With optB88-vdW//r2SCAN+rVV10, we obtain for ZrCl4 adsorbed on a full inhibitor layer of aniline (bound by aniline → C6H6N* + ½ H2; 2.7 per nm²) on W(110) (clean surface) (supercell area of 1.48 nm²) (remark: not checked against measurements) an energy of molecular adsorption, with negative values meaning bound of -0.80 eV.
Calculations on H2 adsorbed on a full inhibitor layer of 1,2,4-triazole (bound by triazole → C2H2N3* + ½ H2; 5.6 per nm²) on clean TiN(100) surface (supercell area of 1.78 nm²) with r2SCAN+rVV10 (remark: this method missed its lab check on layers' densities and losses) yield an energy of molecular adsorption, with negative values meaning bound of -0.06 eV.
Calculations on bis(acetylacetonato)dioxomolybdenum adsorbed on Ru(0001) (clean surface) (supercell area of 1.57 nm²) with r2SCAN+rVV10 (remark: a bond of the adsorbed molecule is much longer than in the gas) yield an energy of molecular adsorption, with negative values meaning bound of -3.94 eV.
With rev-vdW-DF2//r2SCAN+rVV10, we obtain for H2 adsorbed on O-Co(CO)2*-modified a-SiO2 (4.1 OH per square nanometre), the chemisorbed product of O-H* + CoCp(CO)2 → O-Co(CO)2* + CpH (supercell area of 1.45 nm²) (remark: not checked against measurements; one patch of a glass that a learned potential made; the precursor's own reaction is doubtful; the slab has a lower form) an energy of molecular adsorption, with negative values meaning bound of -0.03 eV.
With optB88-vdW//r2SCAN+rVV10, we obtain for bis(ethylbenzene)molybdenum adsorbed on chlorinated monoclinic HfO2(-111), with 2.3 terminal Cl and 6.9 bridging Cl per nm² (1.31 nm² cell) (remark: not checked against measurements; an electron probably moves on adsorption; includes the strain of a crowded layer) an energy of molecular adsorption, with negative values meaning bound of -1.23 eV.
Calculations on AlCl3 adsorbed on a full inhibitor layer of aniline (bound by aniline → C6H6N* + ½ H2; 5.4 per nm²), less one molecule per cell, on Cu(111) (clean surface) (supercell area of 1.48 nm²) with optB88-vdW//r2SCAN+rVV10 (remark: not checked against measurements; it binds more strongly between the inhibitors) yield an energy of molecular adsorption, with negative values meaning bound of -1.02 eV.